Computed values

| Crystal | Symmetry | System | Method | Remark | E$_f$(q = +1, E$_F$ = E$_{VBM}$) [eV] | E$_f$(q = 0, E$_F$ = E$_{VBM}$) [eV] | E$_f$(q = -1, E$_F$ = E$_{VBM}$) [eV] |
|---|---|---|---|---|---|---|---|
| Ca$_2$MgO$_3$ | P$\bar{3}$m1, #164 | lithium replacing magnesium ($\mathrm{Li_{Mg}}$), Δμ at the growth limit of lowest defect ΔH$_f$ | r²SCAN with HSE06 band edges | further charges may be stable | 1.69 | 1.15 | 2.21 |